First-principles data

Y2Rh3Si (space group No. 194), Rh_Y^0 center, cell size N_atoms = 36 | SOGGA | electronic DOS in a window of about ±0.4 eV centered on the Fermi energy: 0.591 states/eV per atom
TaRuNiCu (space group No. 47), Pd_Cu center, substitution level 1/8 | r2SCAN | electronic DOS in a window of about ±0.4 eV centered on the Fermi energy: 0.288 states/eV per atom
Ba5InAl5 (space group No. 187) | HSE03 | electronic DOS in a window of about ±0.4 eV centered on the Fermi energy: 0.584 states/eV per atom
Zr4Ag (space group No. 139) | r2SCAN+SOC | electronic DOS in a window of about ±0.4 eV centered on the Fermi energy: 0.955 states/eV per atom